LDA run on orthorhombic ScGeSe3 (Cmc2_1) (remark: doubtful: it includes the strain energy of another functional's geometry) finished: enthalpy of formation = -0.91 eV/atom
WC run on ZnAl5S8 (F-43m) (remark: doubtful) finished: density of states within about 0.4 eV of the Fermi energy = 0.154 states/eV per atom
PBEsol run on CaSn2BiSb (P21/m) finished: density of states within about 0.4 eV of the Fermi energy = 0.452 states/eV per atom, mixing enthalpy with respect to Cmcm CaSn2Bi2 and Cmcm CaSn2Sb2 = -3.510 meV per atom
SG4 run on monoclinic Ga4HgP4Se (Cm), As_P defect (site 1 of 4), site fraction 1/12 finished: ΔE_sub = 0.15 eV
HSE06 run on trigonal Mg2CaAsSb(11-20) surface (P3m1), thickness t = 9.0 Å finished: ionization energy = 4.72 eV
rev-vdW-DF2 run on monoclinic IrZr2P(0 1 0) surface (P2_1/m), thickness t = 7.6 Å finished: density of states within about 0.2 eV of the Fermi energy = 0.746 states/eV per atom
r2SCAN run on orthorhombic Sn3Ge8Si (Pmm2), Al_Ge defect (site 5 of 8), site fraction 1/16 finished: a = 4.114 angstrom, lattice parameter b = 4.164 angstrom, lattice parameter c = 17.87 angstrom, average nearest-neighbor distance at the 4-coordinate dopant site = 2.491 angstrom, ΔV/V (per-atom volumes) = 0.060 %
r2SCAN run on trigonal AlCr7VTa3 (P3m1), v_Ta^0 defect (next to 1 Al, 12 Cr and 3 Ta), 36-atom supercell finished: density of states within about 0.4 eV of the Fermi energy = 0.850 states/eV per atom
MACE-MPA-0+D3(BJ) (machine-learned potential) run on rhombohedral HfMgN2(10-10) surface (R-3m), thickness t = 5.5 Å finished: γ_surf = 3.58 J m-2
GW (G₀W₀@HSE06) run on rhombohedral La3SeO3 (R-3) finished: computed E_gap = 1.28 eV
HSE06 run on monoclinic SrCF(0 1 0) surface (C2/m), thickness t = 6.1 Å finished: ionization energy = 5.19 eV
TM run on orthorhombic VZnO3 (Cmcm) finished: highest spin magnetic moment among all atomic sites = 0.990 μ_B
PBEsol run on monoclinic ScLuLa4O9 (Cm), P_O defect (site 1 of 9), site fraction 1/18 finished: ΔE_sub = 5.23 eV
LDA run on TiVO4 (Pmma), (001) surface, 9.4 Å film finished: magnetic moment per atom = 0.16 μ_B/atom
r2SCAN run on Pd7Ni (Fm-3m) finished: density of states within about 0.4 eV of the Fermi energy = 1.243 states/eV per atom, spin polarisation of the electronic states near the Fermi level = -48.76 %, highest spin magnetic moment among all atomic sites = 1.088 μ_B
TASK run on orthorhombic Li2CsH6N3 (Cmcm), Ge_N defect (5-fold site), site fraction 1/12 finished: computed largest energy gap near the Fermi level = 2.399 eV, computed E_LUMO − E_HOMO = 2.399 eV
HSE06 run on monoclinic CuLa6Se5(0 1 0) surface (C2/m), thickness t = 6.4 Å (remark: doubtful: it includes the strain energy of another functional's geometry) finished: γ_surf = 0.87 J m-2
PBEsol run on monoclinic Nb2Se(1 0 0) surface (C2/m), thickness t = 20.8 Å finished: density of states within about 0.2 eV of the Fermi energy = 0.575 states/eV per atom
HSE06 run on trigonal Al4Ga2AsSb5 (P3m1), Ga_Al^0 defect (site 3 of 4), 36-atom supercell finished: computed largest energy gap near the Fermi level = 0.680 eV, computed E_LUMO − E_HOMO = 0.680 eV
HSE06 run on Pt2Ti, slab cut parallel to the (010) plane, about 8 Å thick, with palladium in place of the outermost platinum (remark: doubtful) finished: density of states within about 0.2 eV of the Fermi energy = 0.516 states/eV per atom
PET-OMat-S (machine-learned potential) run on tetragonal Zn6La4MgCa (I4/mmm) finished: volume per atom = 25.2 Å³/atom
MACE-MPA-0 (machine-learned potential) run on monoclinic In4Bi3LaO12 (Pm) finished: maximum zone-centre phonon frequency ω_max of the modelled cell = 534.9 cm-1, mixing enthalpy with respect to Pnma BiInO3 and Pnma LaInO3 = 1.435 meV per atom
HSEsol run on Ti2TaMo3 (P3m1), (11-20) surface, 4.5 Å film finished: work function Φ = 4.65 eV
PBEsol run on NaTaN2 (I-42d) finished: a = 5.326 angstrom, lattice parameter c = 8.789 angstrom, mass density = 6.181 g/cm3, average nearest-neighbor distance = 2.074 angstrom, average distance between Na and its 4 nearest neighbours = 2.481 angstrom